LAK on r2SCAN geometries predicts that an O atom (bonded to 1 In and 2 Ga at 1.87 to 2.16 Å) in amorphous In-Ga-Zn oxide (In:Ga:Zn = 2:2:1) (defect-free, quenched sample 1) (remark: such values missed their lab check; a learned potential made the glass) has an electric quadrupole coupling constant C_Q of the O-17 nucleus of 5.31 MHz.

PBE0-D3(BJ) gives the gas-phase reaction Zr(OEt)4 → Zr(OEt)3 + OEt (remark: not checked against measurements) a ΔH$_{diss}$(298 K) of the bond of 449.9 kJ/mol and a reaction entropy change at 298 K, 1 bar of 215 J/(mol K).

transition-state theory on HSE06-D3(BJ)//r2SCAN+rVV10 predicts that the reaction GeH3* + H* → GeH2* + H2(g) (elimination from an adsorbed fragment; the group's H leaves with the other site's H) at neighbouring atoms of two dimers in one row (Si-GeH3 and Si-H) on H-terminated Si(001)-(2×1) except at the reaction site (cell cross-section 2.36 nm² parallel to the surface) (remark: not checked against measurements) has a log10 of k in 1/s for the activated step at a temperature of 400 °C of -7.7, a log10 of k in 1/s for the activated step at a temperature of 600 °C of -2.9, a log10 of k in 1/s for the activated step at a temperature of 800 °C of 0.1 and a log10 of k in 1/s for the activated step at a temperature of 1000 °C of 2.2.

r2SCAN+rVV10 predicts that planar-constrained hexagonal h-Al$_{0.75}$Sc$_{0.25}$N with 2.08% of the cations replaced by Zn and 2.08% by Si (σ = 0, single SQS configuration, Al$_{34}$Sc$_{12}$SiZnN$_{48}$) has an effective coordination number of Si of 4.4, a mean Si bond length of 1.843 Å, an effective coordination number of N of 4.5 and a mean N bond length of 1.993 Å.